- 4H-SiC, carbon self-interstitial adjacent to the carbon self-interstitial, 4H polytype, charge +1, spin 1/2, about Cs symmetry, nucleus: Si with 5 C at 1.78 to 2.06 Å and 2 Si at 2.64 Å, 1.78 Å from the atom with the most spin: r2SCAN on HSE06 geometries (remark: the isotropic part lacks core polarization) Fermi-contact hyperfine coupling a for silicon-29 -69.0 MHz, anisotropic HF interaction constant b for ²⁹Si (defined by A∥ = a + 2b) -13.6 MHz
- diamond cubic Si (Fd-3m), Fe on Si's site, charge 0, spin 2, about Cs symmetry, nucleus: Si with 3 Si at 2.34 to 2.35 Å and 1 Fe at 2.39 Å, 2.39 Å from the atom with the most spin: HSE06 (remark: the isotropic part lacks core polarization) Fermi-contact hyperfine coupling a for silicon-29 -11.9 MHz, anisotropic HF interaction constant b for ²⁹Si (defined by A∥ = a + 2b) -3.89 MHz
- β-Si3N4 (P63/m), C on N's site next to P on Si's site, charge -1, spin 1/2, on the N site with 3 Si at a mean 1.74 Å, about Cs symmetry, nucleus: Si with 4 N at 1.71 to 1.74 Å, 5.87 Å from the atom with the most spin, mean of 2 alike: HSE06 (remark: this charge is never the stable one; the isotropic part lacks core polarization) Fermi-contact hyperfine coupling a for silicon-29 -15.9 MHz, anisotropic HF interaction constant b for ²⁹Si (defined by A∥ = a + 2b) -0.86 MHz
- low quartz (SiO2), oxygen self-interstitial adjacent to the oxygen self-interstitial, charge -1, spin 1/2, about C1 symmetry, nucleus: Si with 4 O at 1.61 to 1.62 Å, 2.92 Å from the atom with the most spin: PBEsol on HSE06 geometries (remark: the isotropic part lacks core polarization) Fermi-contact hyperfine coupling a for silicon-29 1.77 MHz, anisotropic HF interaction constant b for ²⁹Si (defined by A∥ = a + 2b) -0.54 MHz